* cubic CoReRhSi in F4̄3m, using the MnRhCoSi cell parameters: HISS lowest optical phonon at the zone centre (negative if imaginary) 225.8 cm⁻¹
* rhombohedral AuNiS₂ in R3̄m: SevenNet-l3i5 (machine-learned potential) lowest optical phonon at the zone centre (negative if imaginary) 74.87 cm⁻¹
* orthorhombic Al₃Co₂Ta in Cmmm: PBEsol lowest optical phonon at the zone centre (negative if imaginary) 73.01 cm⁻¹
* WCo5 in P-62m: PBEsol lowest optical phonon at the zone centre (negative if imaginary) 153.7 cm⁻¹
* rhombohedral AuSn₂ in R3̄m: SOGGA lowest optical phonon at the zone centre (negative if imaginary) 102.7 cm⁻¹
* monoclinic BrClH₂K₄ in P2/m, biaxially strained by -3% in the (001) plane: PET-OMat-S (machine-learned potential) lowest optical phonon at the zone centre (negative if imaginary) 58.17 cm⁻¹
* 2-MnP4 in P-1, +1% biaxial strain in the (010) plane: PBEsol lowest optical phonon at the zone centre (negative if imaginary) 160.8 cm⁻¹
* SO2 in P21, at 1.5 GPa: rVV10 lowest optical phonon at the zone centre (negative if imaginary) 74.21 cm⁻¹
* rhombohedral HNaTeZn in R3̄m: PET-OMat-S+D3(BJ) (machine-learned potential) lowest optical phonon at the zone centre (negative if imaginary) 42.98 cm⁻¹
* tetragonal NbPd₄ in I4/m: vdW-DF2 lowest optical phonon at the zone centre (negative if imaginary) 107.2 cm⁻¹
* monoclinic Ag₂HgSSnTe₃ in Cm: PET-OMat-S (machine-learned potential) lowest optical phonon at the zone centre (negative if imaginary) 21.04 cm⁻¹
* AgInTe2O8 in C2/m: r²SCAN lowest optical phonon at the zone centre (negative if imaginary) 51.46 cm⁻¹
* hexagonal N₃Nb₂Ti in P6₃mc: PBEsol lowest optical phonon at the zone centre (negative if imaginary) 35.89 cm⁻¹
* rhombohedral zirconium ditelluride (ZrTe₂) in R3̄m, +1% biaxial (0001) strain at constant perpendicular cell length: rVV10 lowest optical phonon at the zone centre (negative if imaginary) 92.67 cm⁻¹
* HfZrNb2Si2 in I4mm: HSE06 lowest optical phonon at the zone centre (negative if imaginary) 120.6 cm⁻¹
* rhombohedral Ag₂LaPd in R3m, using the LaPdCu₂ cell parameters: HSE06 lowest optical phonon at the zone centre (negative if imaginary) 85.40 cm⁻¹
* rhombohedral LuScSe₂ in R3m: PET-MAD-S 1.6 (machine-learned potential) lowest optical phonon at the zone centre (negative if imaginary) 125.8 cm⁻¹
* trigonal CSiSn₂ in P3m1: PET-OMat-S (machine-learned potential) lowest optical phonon at the zone centre (negative if imaginary) 54.05 cm⁻¹
* GaAlP2 in R-3m, +3% biaxial strain in the (0001) plane, other dimensions held: r²SCAN lowest optical phonon at the zone centre (negative if imaginary) 38.56 cm⁻¹
* rhombohedral AgAl₄Cu in R3̄m: PET-MAD-S 1.6 (machine-learned potential) lowest optical phonon at the zone centre (negative if imaginary) 88.68 cm⁻¹
* tetragonal CuHg₂InSe₄ in I4̄2m: PET-OMat-S (machine-learned potential) lowest optical phonon at the zone centre (negative if imaginary) 28.31 cm⁻¹
* monoclinic AlCsSe₃ in Cc, biaxially strained by +1.6% in the (001) plane: HSE06 lowest optical phonon at the zone centre (negative if imaginary) 18.64 cm⁻¹
* trigonal HfS₂SnTe₂ in P3m1: r2SCAN+D3(BJ) lowest optical phonon at the zone centre (negative if imaginary) 22.48 cm⁻¹
* tetragonal As₂Ba₂OPb₂ in I4/mmm: PBEsol lowest optical phonon at the zone centre (negative if imaginary) -42.83 cm⁻¹
* tetragonal Bi₄CdGe₂Zn in I4̄: PET-OMat-S (machine-learned potential) lowest optical phonon at the zone centre (negative if imaginary) 10.73 cm⁻¹
* tetragonal Ga₂MgTi in P4/mmm: HSE03 lowest optical phonon at the zone centre (negative if imaginary) 150.0 cm⁻¹
* α-germanium monotelluride, ε_[11̄00] = +1%, uniaxial: r²SCAN lowest optical phonon at the zone centre (negative if imaginary) 97.62 cm⁻¹
* tetragonal AlC₂Zr in P4/mmm: BEEF-vdW lowest optical phonon at the zone centre (negative if imaginary) 103.3 cm⁻¹
* tetragonal AlGaMg₆ in P4/mmm: PET-MAD-S 1.6 (machine-learned potential) lowest optical phonon at the zone centre (negative if imaginary) 105.3 cm⁻¹
* trigonal GaO₃Si in P3̄1m: SevenNet-0 (machine-learned potential) lowest optical phonon at the zone centre (negative if imaginary) 108.5 cm⁻¹
* LaGa6Si in P4/mmm: HSE06 lowest optical phonon at the zone centre (negative if imaginary) 49.96 cm⁻¹
* trigonal In₃Pd₂ in P3̄m1, -2.4% biaxial (0001) strain at constant perpendicular cell length: HSE06 lowest optical phonon at the zone centre (negative if imaginary) 96.29 cm⁻¹